Calculated properties

crystal & space group & method & remark & result \\
\hline
Ti3CN2 & No. 139 & DFT-r2SCAN & - & lattice parameter a 3.013 angstrom; c 12.86 angstrom; ρ_calc 5.224 g/cm3; mean nearest-neighbor separation 2.119 angstrom \\
Cr6AlGa2C3 & No. 12 & DFT-r2SCAN & doubtful & density of states within about 0.4 eV of the Fermi energy 0.639 states/eV per atom; spin polarization near the Fermi level 15.61 %; highest Γ-point phonon frequency of the simulation cell 675.1 1/cm; maximum local spin moment 2.011 Bohr magnetons; alloy formation enthalpy from the R-3m parent compounds Cr2AlC and Cr2GaC 7.399 meV/atom \\